## diamond (carbon), pair made of As on a lattice site and a C self-interstitial, charge 0, spin 1/2, about Cs symmetry, nucleus: C with 3 C at 1.33 to 1.40 Å, part of the defect and with the most spin
r2SCAN on HSE06 geometries results
remark: its atoms moved far from the named sites; in a test radical the isotropic part was over 25% off the all-electron value
isotropic ¹³C hyperfine coupling constant: 128 MHz
dipolar ¹³C hyperfine coupling constant T (A∥ = a_iso + 2T): 81.4 MHz